First-principles data

| formula | system | theory | remark | result |
|---|---|---|---|---|
| surface obtained by adsorbing 3.4 HBr per nm² on bare a-InGaZnO4 | removal of one surface atom as ZnBr2(g), surface area of 1.16 nm² per cell | rev-vdW-DF2//r2SCAN+rVV10 | not checked against measurements; a rebuilt layer, which a real surface needn't reach; an upper bound; one patch of a glass that a learned potential made | E_rem, lowest value among the sites found, any ligands sourced from the surface 3.48 eV |
| amorphous In-Zn oxide (In:Zn = 5:1) | In atom (bonded to 6 O; 3.21 Å from the defect) at interstitial H (charge +1; as a hydroxyl; nearest metals In at 2.4 Å, Zn at 2.5 Å, In at 2.6 Å, Zn at 2.9 Å and In at 3.2 Å) | r²SCAN | such values missed their lab check, which had only other elements; a learned potential made the glass | ¹¹⁵In NQCC (C_Q) -316 MHz; EFG asymmetry parameter η 0.62 |
| In-Ga-O in the amorphous phase (In:Ga at. ratio 3:1) | Ga atom (bonded to 4 O; 2.79 Å from the defect) at interstitial H (charge -1; as a hydroxyl; nearest metals In at 2.7 Å, In at 2.7 Å, In at 2.7 Å, Ga at 2.8 Å and In at 3.2 Å) | LAK on r2SCAN geometries | such values missed their lab check; a learned potential made the glass; metals trap two of the electrons, and in HSE06 such forms are almost never as stable as charge +1; includes a lasting rearrangement of the glass | C_Q(⁷¹Ga) 23.4 MHz |
| PtCl2(CO)2_ads + SiI3_ads → PtCl(CO)2_ads + SiClI3_ads over PtSi(011) with Si termination (cell axes b < a < c) | - | r2SCAN+rVV10//rev-vdW-DF2 | the same calculation in rev-vdW-DF2 missed its lab check; a pose with a barely broken bond is lower; the path may rise further; only an estimate, as no saddle converged; the top lies below the separated reactants or products | reaction barrier referenced to the separately adsorbed reactants -0.31 eV |
| SiHF adsorption on Si-terminated MnP-type RhSi(011), axes ordered b < a < c | - | RPBE//rev-vdW-DF2 | the same calculation in rev-vdW-DF2 missed its lab check | formation energy w.r.t. HF(g) + SiH4(g) + H2(g) -1.61 eV |
| Sc-decorated (11-21)[1-100] symmetric tilt grain boundary in hcp Ru | solute coverage of 1.19 nm⁻² | RPBE | the same calculation in r2SCAN missed its lab check | segregation energy at the most stable site, relative to the most stable site in bulk Ru (negative = bound) -0.54 eV |
| O vacancy in amorphous In–Ga–Zn–O with a cation ratio In:Ga:Zn of 2:3:1 | structure 3, 174 atoms per cell | r²SCAN | a learned potential made the glass; not checked against measurements | average energy across every O site after local relaxation only, relative to the most stable form found, +2 charge state 1.64 eV; standard deviation of the energy over all O sites at charge +2, each only locally relaxed 0.80 eV |
| gaseous Co(O2CH)2 | name: bis(formato)cobalt | ωB97X-D3(BJ) | - | Hirshfeld charge on Co 0.55 e; Hirshfeld charge on each formato ligand -0.28 e; unpaired spin population on cobalt from Hirshfeld analysis 2.72; Hirshfeld spin population on each formato ligand 0.14 |
| reaction Ir(MeCp)(cod)* + O* → Ir(MeCp)* + cyclo[CH(O)CH2CH2CHCHCH2CH2CH]* on Ir(111) | cod: 1,5-cyclooctadiene | harmonic transition-state theory on optB88-vdW//rev-vdW-DF2 | the same calculation in rev-vdW-DF2 missed its lab check on barriers; the path may rise further; only an estimate, as no saddle converged | log10 of the forward rate constant in s⁻¹ at 200 °C, per site at unit coverages -5.3; log10 of the forward rate constant in s⁻¹ at 300 °C, per site at unit coverages -2.0; log10 of the forward rate constant in s⁻¹ at 400 °C, per site at unit coverages 0.3; log10(k_rev/s⁻¹) at 300 °C, per site at unit coverages -17.2 |
| amorphous In-Ga-Zn-O (In:Ga:Zn = 1:4:1) | nearest metal to an H on metal at an O vacancy holding one H (charge -1; with two electrons trapped on metals) | HSE06 ΔSCF on r2SCAN geometries | not checked against measurements; a learned potential made the glass; without the cell's charged background, about 0.2 eV higher per unit of positive charge; some sites may ionize in a larger cell; some sites include a lasting rearrangement of the glass; most sites are probably less stable than at charge +1 | mean shift in Ga 2p core-electron binding energy (ΔCEBE) across 6 sites where the atom is gallium, measured from that element's average in the defect-free film -0.23 eV; minimum Ga 2p core-level binding-energy shift over 6 Ga sites (relative to the Ga mean in the defect-free film) -0.54 eV; E_b(Ga 2p, highest of 6 Ga sites) − E_b(Ga 2p, defect-free film mean) 0.35 eV; average Ga 2p binding energy of the 3 sites bonded to 3 O and 1 H minus the average for Ga in the defect-free film -0.23 eV; average Ga 2p binding energy of the 3 sites bonded to 4 O and 1 H minus the average for Ga in the defect-free film -0.24 eV |
| 4H-CSi | substitutional Be on the C site, 1×10²⁰ cm⁻³ defects of charge -2 on quasi-cubic C sites of the 4H lattice, ignoring scattering by free carriers | PBEsol (partly with r2SCAN force constants) + T-matrix and Boltzmann transport | the same calculation in r2SCAN missed its lab check on dopants that give free carriers; the defect's scattering is probably a little low; the change in the bonds probably reaches beyond the atoms calculated | lattice thermal conductivity perpendicular to the c axis at room temperature 261 W m⁻¹ K⁻¹; lattice thermal conductivity along the c axis at room temperature 228 W m⁻¹ K⁻¹ |
| beta-Ga2O3 | substitutional Fe on the Ga site, charge-state-specific ground-state geometry | HSE06 | the spin is unsure; not checked against measurements | relaxation volume for q = +1, E_F at the VBM -1.1 Å^3; relaxation volume in charge state +1 with the Fermi level at the conduction band minimum 6.4 Å^3 |